Simulation summary

amorphous indium-zinc oxide (5:1 In:Zn), In atom (bonded to 7 O; to 6 O without the defect; 3.19 Å from the defect) at an O vacancy holding one H (charge -1; as H on metal; the missing O was bonded to 3 In; nearest metals In at 1.9 Å, In at 2.0 Å, In at 2.4 Å, In at 2.7 Å and Zn at 4.0 Å) by LAK on r²SCAN geometries (remark: such values missed their lab check, which had only other elements; a learned potential made the glass; the structure isn't a minimum in HSE06; it may ionize in a larger cell; metals trap two of the electrons, and in HSE06 such forms are almost never as stable as charge +1) -> ¹¹⁵In NQCC (C_Q) 212 MHz
the aqueous cleavage of the Al-O bond of Al(OH)2(H2O)-OSi(OH)3 (a cluster model of a silicate of Al) by NH3, 3 further explicit waters, etchant at 1 mol/L, a path on which the metal first binds the new group by ωB97M-V/SMD//B3LYP-D4 (remark: this method missed its lab check; includes the metal's uptake of water; the metal may hold too few waters; forms with a further bridge, which can be much lower, were left out) -> Gibbs free energy of the product complex relative to the separated reactants at 25 °C 5.0 kJ/mol
ferroelectric LiNbO3 (R3c), interstitial Cr, with the pure elements as reservoirs by rev-vdW-DF2 with HSE06 band edges (remark: a lower state may be missing; the guest may have taken a host atom's site; not checked against measurements) -> formation energy for EF in the middle of the band gap -2.79 eV, equilibrium charge state for a mid-gap Fermi level 3 e
BBB adsorbed on Mo(321) by r²SCAN+rVV10//rev-vdW-DF2 (remark: the same calculation in rev-vdW-DF2 missed its lab check) -> formation energy relative to BH₃(g) and H₂(g) -5.03 eV